DFT results

the study of a defect (r2SCAN+rVV10, against HSE06's band edges) run on Hg2BeTe3 (Cmc21), substitutional sodium on the mercury site finished: E_f(defect) at EF = (EV + EC)/2 for the most favorable chemical potentials = 0.32 eV
the study of a defect (r2SCAN+rVV10, against HSE06's band edges) run on cinnabar (HgS) (P3221), substitutional gold on the mercury site finished: E_f(defect) at EF = (EV + EC)/2 for the most favorable chemical potentials = 0.53 eV
the study of a defect (r2SCAN+rVV10, against HSE06's band edges, with one trapped carrier's self-interaction removed) run on HgCd3S4 (P-43m), substitutional thallium on the cadmium site finished: E_f(defect) at EF = (EV + EC)/2 for the most favorable chemical potentials = -0.06 eV
the study of a defect (r2SCAN+rVV10, against HSE06's band edges) run on Sr2Bi2Se5 (P-3m1), sodium in an interstitial position finished: E_f(defect) at EF = (EV + EC)/2 for the most favorable chemical potentials = 0.24 eV, midgap interstitial formation energy E_form relative to the elemental phase = -1.71 eV
the study of a defect (r2SCAN, against HSE06's band edges, with one trapped carrier's self-interaction removed) run on Sc2S3 (Fddd), substitutional cadmium on the scandium site finished: E_f(defect) at EF = (EV + EC)/2 for the most favorable chemical potentials = 1.08 eV
the study of a defect (r2SCAN, against HSE06's band edges) run on BaBi2O6 (P-31m), strontium in an interstitial position finished: E_f(defect) at EF = (EV + EC)/2 for the most favorable chemical potentials = 0.18 eV, midgap interstitial formation energy E_form relative to the elemental phase = -6.58 eV
the study of a defect (r2SCAN, against HSE06's band edges) run on 4H-SiC (P63mc), substitutional cobalt on the silicon site finished: E_f(defect) at EF = (EV + EC)/2 for the most favorable chemical potentials = 3.84 eV, defect formation energy E_f (most stable site, EF at mid-gap, growth conditions favoring the defect) = 3.84 eV
the study of a defect (r2SCAN, against HSE06's band edges) run on In6MoO12 (R-3), chlorine in an interstitial position finished: E_f(defect) at EF = (EV + EC)/2 for the most favorable chemical potentials = 4.14 eV, formation energy of interstitial Cl at mid-gap, referenced to elemental Cl = 2.94 eV
the study of a defect (r2SCAN+rVV10, against HSE06's band edges) run on chalcopyrite CdSnSb2, fluorine in an interstitial position finished: E_f(defect) at EF = (EV + EC)/2 for the most favorable chemical potentials = 1.02 eV, midgap interstitial formation energy E_form relative to the elemental phase = -2.68 eV
the study of a defect (r2SCAN, against HSE06's band edges, with one trapped carrier's self-interaction removed) run on weberite-type La3TaO7, lithium in an interstitial position finished: E_f(defect) at EF = (EV + EC)/2 for the most favorable chemical potentials = -1.30 eV, midgap interstitial formation energy E_form relative to the elemental phase = -1.89 eV
the study of a defect (r2SCAN, against HSE06's band edges) run on kesterite Cu2ZnGeTe4, potassium in an interstitial position finished: E_f(defect) at EF = (EV + EC)/2 for the most favorable chemical potentials = 2.94 eV, midgap interstitial formation energy E_form relative to the elemental phase = 0.75 eV
the study of a defect (r2SCAN, against HSE06's band edges) run on Ge, sodium in an interstitial position finished: E_f(defect) at EF = (EV + EC)/2 for the most favorable chemical potentials = 1.48 eV, midgap interstitial formation energy E_form relative to the elemental phase = 1.06 eV
the study of a defect (r2SCAN+rVV10, against HSE06's band edges) run on Sc2GeSe4 (Fd-3m), substitutional arsenic on the selenium site finished: E_f(defect) at EF = (EV + EC)/2 for the most favorable chemical potentials = 0.80 eV
the study of a defect (r2SCAN, against HSE06's band edges) run on Cu3VTe3Se (R3m), Ni on Cu's site finished: E_f(defect) at EF = (EV + EC)/2 for the most favorable chemical potentials = 0.39 eV
the study of a defect (r2SCAN, against HSE06's band edges, with one trapped carrier's self-interaction removed) run on Ti2Sn3O10 (Cmm2), substitutional scandium on the titanium site finished: E_f(defect) at EF = (EV + EC)/2 for the most favorable chemical potentials = 0.43 eV
the study of a defect (r2SCAN+rVV10, against HSE06's band edges) run on galena (PbS), chlorine in an interstitial position finished: E_f(defect) at EF = (EV + EC)/2 for the most favorable chemical potentials = 2.25 eV, midgap interstitial formation energy E_form relative to the elemental phase = 0.73 eV